DFT results

HISS+SOC predicts that Al2S2Se (Cc) (on the lattice of Ga2S2Se) has a calculated lowest direct bandgap of 4.564 eV. MACE-MPA-0 (machine-learned potential) predicts that Ca3MgSe4 (Imm2) has a bulk elastic modulus of 41 GPa. DFT-PBEsol gives K2ScSbTeS3 (Pm) a mean atomic volume of 26.2 Å3/atom. PET-OMat-S (machine-learned potential) gives YCuPdIn (F-43m) a polycrystalline longitudinal sound velocity of 3.664 km s⁻¹, a transverse elastic wave velocity in the polycrystal of 1.275 km s⁻¹ and an elastic Debye temperature θ_D of 161.1 K. DFT-PBEsol gives SrAgCuGe2 (I-4m2) a ρ_0λ within the basal plane of 16.40 10⁻¹⁶ Ω m², a (ρλ)_c of 10.16 10⁻¹⁶ Ω m², a Poisson's ratio (Hill) of 0.284, a polycrystalline longitudinal sound velocity of 4.331 km s⁻¹, a transverse elastic wave velocity in the polycrystal of 2.380 km s⁻¹ and an elastic Debye temperature θ_D of 293.6 K. DFT-HSE06 predicts that Ta2MoSi (Ama2) has a calculated E_gap of 0.00 eV. DFT-r2SCAN gives Mg2Cd2HgTe5 (R3m) (at 3 GPa) (remark: without LO-TO splitting) a maximum zone-center phonon frequency (no LO-TO splitting) of 293 cm-1. v2-sregTM predicts that Ti2ZrS4Se2 (P3m1) (+1% biaxial strain in the (0001) plane, other dimensions held) (remark: doubtful: the gap is so narrow that the bands may be crossed or inverted) has a calculated lowest direct bandgap of 0.178 eV. DFT-PBEsol predicts that Zr4Ta4CuAu3 (I4mm) has a bulk elastic modulus of 161 GPa. optB86b-vdW gives Mn3Ni (Pm-3m) (remark: doubtful) a mean atomic volume of 10.4 Å3/atom. DFT-PBEsol gives W2Nb4C5Si (P3m1) a lowest zone-center optical phonon frequency (negative if imaginary) of 58.50 cm-1, a phonon-limited in-plane resistivity ρ_ab at 300 K of 39.71 μΩ·cm, a 300 K lattice-scattering resistivity along c of 1902 μΩ·cm, a λ of 0.848 and a mean free path of electrons at 300 K of 3.032 nm. SevenNet-l3i5+D3(BJ) (machine-learned potential) gives Sb2SnSe5 (P1) (-2.4% biaxial strain in the (001) plane, other dimensions held) (remark: without LO-TO splitting) a maximum zone-center phonon frequency (no LO-TO splitting) of 239 cm-1. HSE06+D3 gives AuPS2 (Pm) (+1% biaxial strain in the (100) plane) a lowest zone-center optical phonon frequency (negative if imaginary) of 106.2 cm-1. HSEsol gives MgLaMn2Al (I-4m2) (remark: doubtful: it relaxed to a cell whose proportions differ from the given one's by over 8%) a lowest zone-center optical phonon frequency (negative if imaginary) of 93.53 cm-1. PET-MAD-S 1.6 (machine-learned potential) predicts that Ba2SrPbTe3S (Pm) has a transverse elastic wave velocity in the polycrystal of 1.876 km s⁻¹ and an elastic Debye temperature θ_D of 185.6 K. optB86b-vdW predicts that 3R-molybdenum(IV) selenide (+1% uniaxial strain along [1-100]) has a mean atomic volume of 20.6 Å3/atom.